Computed values

## amorphous InGaZnO_x (In/Ga/Zn molar ratio 1/1/2), O atom (bonded to 1 Ga and 2 Zn; to 1 In, 1 Ga and 2 Zn without the defect; 2.80 Å from the defect) at an O vacancy (charge 0; the missing O was bonded to 1 In and 2 Zn; nearest metals Zn at 1.9 Å, Zn at 2.0 Å, Ga at 2.7 Å, In at 2.7 Å and Zn at 3.5 Å)
HSE06 on r2SCAN geometries results
remark: such values missed their lab check; a learned potential made the glass
NQCC C_Q for ¹⁷O: 3.93 MHz

## the reaction Zr(CH2)(CH3)* → Zr(CH3)* + CH2* on Al-terminated D023-ZrAl3(110)
rev-vdW-DF2 results
remark: this method puts whole depositions too far uphill
reaction energy for separately adsorbed reactants and products: 0.21 eV

## aqueous cleavage of the Si-O bond of Si(CF$_{3}$)(OH)$_{2}$-OSiH$_{3}$ (a cluster model of a low-k film or a silane's monolayer) by HF$_{2}$⁻, extra explicit waters: 3, etchant: 1 M, mechanism: associative
ωB97M-V/C-PCM//B3LYP-D4 results
remark: this method missed its lab check
Gibbs free energy of the reactant complex relative to the separated reactants at 25 °C: 1.6 kJ mol⁻¹
ΔG$_{TS1}$ relative to the sum of the isolated reactants (Si–F bond making, T = 25 °C): 10.7 kJ mol⁻¹
Gibbs free energy at 25 °C of adduct intermediate Int1 referenced to the infinitely separated reactants: -12.6 kJ mol⁻¹
G$_{rel}$ of intermediate 2 (adduct, 25 °C, reference: reactants at infinite separation): 16.8 kJ mol⁻¹
free energy of the third transition state (Si-O bond breaking) with respect to the isolated reactants at 25 °C: 19.6 kJ mol⁻¹
relative Gibbs energy of the post-reaction complex (25 °C, separated reactants as zero): -25.2 kJ mol⁻¹

## tetragonal GeO$_{2}$, Zn atom occupying a Ge lattice site (ZnGe), charge 0, spin 1, about Cs symmetry, nucleus: O with 2 Ge at 1.81 to 1.83 Å and 1 Zn at 1.95 Å, 4.04 Å from the atom with the most spin
HSE06 hybrid DFT results
isotropic hyperfine parameter a for ¹⁷O: -4.57 MHz
anisotropic ¹⁷O hyperfine coupling constant b (A∥ = a + 2b): -5.80 MHz
¹⁷O nuclear quadrupole coupling e²Qq/h: 7.48 MHz
electric field gradient asymmetry parameter: 0.65
net unpaired spin inside the atomic Voronoi polyhedron: 0.065 electrons
atomic s spin population ρ$_{s}$ (PAW sphere): 0.002 electrons

## amorphous In-Ga oxide (In:Ga = 3:1), In atom (bonded to 5 O; to 6 O without the defect; 2.50 Å from the defect) at an O vacancy (charge 0; the missing O was bonded to 2 In and 2 Ga; nearest metals Ga at 1.7 Å, In at 2.3 Å, Ga at 2.4 Å, In at 2.5 Å and Ga at 3.5 Å)
LAK on r2SCAN geometries results
remark: such values missed their lab check, which had only other elements; a learned potential made the glass; the structure isn't a minimum in HSE06; it may ionize in a larger cell
¹¹⁵In C_Q: -248 MHz

## a free-standing (100) film of 6 cation layers cut from non-polar orthorhombic (Pbcn) HfO2, indexed on a 4.9 × 5.7 × 5.2 Å cell, at -3% biaxial strain, bare
HSE06 on r2SCAN+rVV10 geometries results
remark: not checked against measurements; it may have no barrier to the lower form; only metastable
γ$_{surf}$ (mean of both faces, relative to the equally strained crystal): 2.2 J/m²
ΔE vs. unstrained bulk m-phase (P21/c): 749.7 meV per cation
absolute value of the vacuum-level discontinuity across the film: 0.24 eV

## GeS$_{2}$ (amorphous), reaction S-S + HCl → S-Cl + H-S of one molecule with one S-S bond, at one 2.06 Å bond picked for a low product, with the attacked S bonded to 1 S and 1 Ge, and the leaving S to 1 S and 1 Ge at an angle of 114° to the bond
r2SCAN+rVV10 results
remark: a learned potential made the glass
ΔE$_{ZPE}$ (free gas + empty glass → pre-reactive complex): 0.03 eV
ZPE correction to the TS energy (relative to the gas-phase molecule and the empty glass): 0.05 eV
zero-point energy correction to the reaction energy (relative to the free gas and the empty glass): 0.06 eV

## a shorted capacitor of polar (Pca21) HfO2 (111) between Ru(0001) electrodes, 6 cation planes thick, hcp Ru strained to fit the film, abrupt single-domain model, polarization counted from cubic fluorite, with 1/2 F added for each outermost cation at its top interface, polarized toward the top interface
r2SCAN+rVV10 results
remark: not checked against measurements
E$_{z}$ in the film (+z along the out-of-plane polarization): 0.5 MV/cm

## clean In$_{0.5}$Ga$_{0.5}$As(110), surface Ga atom (bonded to 2 As, and to O of the adsorbate; 0.8 Å below the adsorbate-free surface's top heavy atom) beside adsorbed atomic O, surface coverage 0.69 nm⁻²
PBEsol ΔSCF on r2SCAN+rVV10 geometries results
remark: its lab check passed, but had no case like this; the alloy is an ordered stand-in; a bond of the surface opens
Ga 2p3/2 binding energy shift relative to the substrate peak: 0.26 eV

## reconstructed adsorbate-free β-Si$_{3}$N$_{4}$(0001), one impact of a neutral 15 eV Ar atom, incidence along the surface normal, impact parameter 1.78 Å with respect to N at 0.8 Å depth and 0.46 Å with respect to Si at 1.9 Å depth, surface temperature 0 K, depth counted downward from the top host atom
r2SCAN molecular dynamics results
remark: one trajectory, not a mean
E$_{kin}$ of the projectile at 59.9 fs: 2.60 eV
E$_{kin}$ of the projectile at 76.7 fs: 3.31 eV
E$_{kin}$ of the projectile at 93.6 fs: 3.83 eV
E$_{kin}$ of the projectile at 107.6 fs: 4.09 eV
E$_{kin}$ of the projectile at 121.6 fs: 4.17 eV
E$_{kin}$ of the projectile at 135.7 fs: 4.19 eV

## amorphous gallium zinc oxide with an atomic Ga:Zn ratio of 5:1, O atom (bonded to 2 Ga and 1 Zn at 1.81 to 1.96 Å), defect-free quenched configuration #6
r2SCAN with semicore states results
remark: such values missed their lab check; a learned potential made the glass
NQCC C_Q for ¹⁷O: 5.24 MHz

## TaB2 (P6/mmm), Rh migration by the vacancy mechanism, on Ta's site, paired with a vacancy of Ta
r2SCAN meta-GGA results
remark: this method missed its lab check; the ideal crystal is unstable in this method
activation energy of diffusion at a fixed vacancy concentration: 4.71 eV

## α-cristobalite SiO$_{2}$(101) with a single-silanol density of 4.9 nm⁻², reaction O-InMe2* + H2O2 → O-InMe(OMe)* + H2O (oxidant's insertion; following O-H* + InMe3 → O-InMe2* + CH4; the grafted In is bonded to one O and one OH of the surface), computational cell spanning 1.63 nm^2
HSE06-D3(BJ)//r2SCAN+rVV10 results
remark: not checked against measurements; other bonds change too
overall reaction energy ΔE (isolated reactants → isolated products): -2.75 eV
reaction energy ΔE from non-interacting reactants to adsorbed products, desorption not included: -3.26 eV
ΔE$_{des}$ (gaseous product): 0.52 eV

## hydroxylated anatase TiO2(001), with 4.7 terminal OH per nm², recoil ejection of H from the surface, H recoil perpendicular to and away from the surface, outermost site, 1 H–O surface bond, cell area 1.28 nm², 0 K
RPBE on r2SCAN geometries results
remark: not checked against measurements
vertical dissociation energy for removing a neutral hydrogen atom at fixed geometry: 5.12 eV

## amorphous gallium zinc oxide with an atomic Ga:Zn ratio of 1:5, O atom (bonded to 4 Zn at 1.92 to 2.00 Å) (the lower in coupling of 2 such), defect-free quenched configuration #7
r2SCAN with semicore states results
remark: such values missed their lab check; a learned potential made the glass; the sign means little, as η is near 1
NQCC C_Q for ¹⁷O: 2.11 MHz

## reaction CHCHCHCC* → CHCHCH* + C2* on Ni-terminated δ-Ni2Si(100) (axes b < a < c) precovered with 19.1 Si per nm², periodic surface cell of 1.05 square nanometres
rev-vdW-DF2 results
remark: the surface itself rearranges; the layer rearranges into a lower form than its reference
C···C distance in the TS, breaking bond: 2.19 angstrom
ν‡ (magnitude of the imaginary frequency, fixed slab): 339 cm⁻¹
q$_{ads}$(TS), net Bader charge: -3.88 e
E$_{ZPE}$(TS) − E$_{ZPE}$(IS): -0.07 eV

## adsorbed manganese cluster of 5 atoms on clean RuAl(110), most stable three-dimensional or standing geometry
DFT (PBEsol) results
minimum Mn–Mn distance within the cluster: 2.13 angstrom
d$_{min}$ to surface Ru: 2.40 angstrom
cluster charge by Bader (QTAIM) partitioning: 0.48 e
m$_{s}$ of the cluster (Hirshfeld, net): 13.5 μ_B
cluster/support interaction energy with the isolated cluster kept at its adsorbed geometry (positive for attraction): 11.81 eV

## bare (111)-oriented platinum surface, ordered monolayer of the amine C18H39N (R-NH2 → RNH2*, R = octadecyl), 5 molecules/nm², 1 per cell
rev-vdW-DF2 results
remark: this kind of calculation missed its lab check; such changes were mostly too negative
work function difference (coated minus uncoated): -3.70 eV

## N_O substitutional defect near the SiO$_{2}$/Al$_{0.25}$Ga$_{0.75}$N interface, polar-face model, a-SiO$_{2}$, 5.6 Å from interface 1 on metal-polar Al$_{0.25}$Ga$_{0.75}$N(0001), site with 2 Si neighbours
HSE06 hybrid DFT results
remark: one site in one model; this method missed its lab check; includes rebonding
position of the vertical +1 → 0 level above the top of the valence band of Al$_{0.25}$Ga$_{0.75}$N: 2.02 eV
relaxation energy after the vertical transition from charge +1 to 0: 1.60 eV
configuration-coordinate difference ΔQ between the +1 and 0 charge states: 6.9 amu^½ Å

## c-AsB, interstitial H atom (H$_\text{i}$), charge 0, C3v symmetry, local vibrational mode: the 2nd highest of 4, 2-fold degenerate
r2SCAN meta-GGA results
remark: may lie within the host's longitudinal optical band
harmonic frequency: 749 cm⁻¹
harmonic frequency calculated in the 64-atom host supercell with one k-point: 738 cm⁻¹

## cyclo[C(CH$_{3}$)(SiI$_{2}$)CHCHCHCH]* → cyclo[C(CH$_{3}$)(SiI)CHCHCHCH]* + I* on the Sc/Si-terminated ScSi(010) surface (axes c < a < b)
r2SCAN+rVV10//rev-vdW-DF2 results
remark: the same calculation in rev-vdW-DF2 missed its lab check; a pose with a barely broken bond is lower; further bonds break past the saddle
reaction barrier measured from the adsorbed reactant: 0.23 eV

## Si(100)-(2×1) with Br-saturated dimers (1 Br on each dimer Si), one impact of a neutral 35 eV Ar atom, impinging along the normal 0.1 Å from the top atom (Br), path 0.10 Å from Br raised 2.1 Å above the top and 0.70 Å from Si at the top, 0 K substrate
r2SCAN molecular dynamics results
remark: not checked against measurements; one trajectory, not a mean
broken-bond count in the slab among the atoms that remain, after relaxation: 2
newly formed bond count in the slab among the atoms that remain, after relaxation: 2

## a Si dangling bond (backed by three N) near the interface of Si3N4 on GaN(1-100), 4.5 Å into the amorphous Si3N4 from interface 1, Fermi level at the VBM of GaN, against H2 molecules
r2SCAN meta-GGA results
remark: one site in one model; not checked against measurements
formation energy in charge state +1, referenced to the H-passivated site: -0.96 eV
formation energy in charge state 0, referenced to the H-passivated site: 1.51 eV
formation energy in charge state -1, referenced to the H-passivated site: 4.21 eV

## bare Mo(110), N atom (in C8H24N4Ta; bonded to 2 C and Ta) of the adsorbed product of the step Ta(NMe2)5 → Ta(NMe2)4* + NMe2*, coverage 0.89 per nm²
r2SCAN ΔSCF on r2SCAN+rVV10 geometries results
remark: not checked against measurements; the product may have lower forms
initial-state part of the N 1s shift (relative to N bonded to 2 C and Ta in gaseous Ta(NMe2)5, a mean over 5 such atoms, after adding the adsorbate-free surface's work function): 2.04 eV